First-principles data

The Ge(Sn)^{0} defect (site 2 of 2) in Si2SnGe (Pmm2) (24-atom supercell, elemental reference states) was studied in GGA-PBEsol, where its formation enthalpy equals -0.18 eV. Within MACE-MPA-0 (machine-learned potential), K2Pt4Se3S3 (Cm) is found to have a formation energy of -0.67 eV atom⁻¹. The (0 0 1) surface plane of Mn2Co (Fmmm) (6.0 Å thick) was studied in GGA-PBEsol, where its E_vac − E_F equals 5.09 eV. The (0 0 1) surface plane of monoclinic SrCrO4 (3.4 Å thick) was studied in PET-MAD-S 1.6 (machine-learned potential), where its surface energy per unit area equals 0.41 J m⁻². GaAl5Sb6 (Pm) was studied in GGA-PBEsol, where its unit cell dimension a equals 7.549 angstrom, its lattice parameter b equals 4.358 angstrom and its lattice constant c equals 10.66 angstrom. Within GGA-PBEsol, SnGeN2 (Ima2) is found to have a formation energy of -0.01 eV atom⁻¹. Within optB88-vdW, AuSn4 (C2/c) is found to have a density of states within about 0.4 eV of the Fermi energy of 0.422 states/eV per atom. Within GGA-PBEsol, Hf2TiC3 (I4/mmm) (remark: without LO-TO splitting) is found to have a top zone-centre optical mode of 703 cm^-1. A film, in (100) orientation, of ScIn3Te4 (with a thickness of about 8 Å) was studied in HSE06 hybrid DFT, where its electron affinity equals 4.31 eV. Within r2SCAN meta-GGA, the Cl(Se) defect (4-fold site) in CsAg4Se3 (P4/mmm) (1 in every 12 substituted) is found to have a density of states within about 0.4 eV of the Fermi energy of 0.340 states/eV per atom. Within GGA-PBEsol, a neutral Ag vacancy in W3Ag (P2/m) (24-atom cell, Ag-rich) (remark: doubtful: it includes the strain energy of another functional's geometry) is found to have a formation enthalpy of 1.65 eV. Within GGA-PBEsol, the (0 1 0) surface plane of NbWGe2Si2 (Cm) (8.2 Å thick) is found to have an E_vac − E_F of 4.68 eV.